Simulation summary

PET-OMat-S (machine-learned potential) gives trigonal W3NbC2Si2 (space group P3m1) a Hill shear modulus of 102.8 GPa, an isotropic Young's modulus in the Voigt–Reuss–Hill (VRH) scheme of 267.7 GPa, an elastic stiffness constant C11 of 316.9 GPa, an elastic stiffness constant C12 of 145.2 GPa, an elastic stiffness constant C13 of 191.2 GPa and an elastic stiffness constant C33 of 347.0 GPa.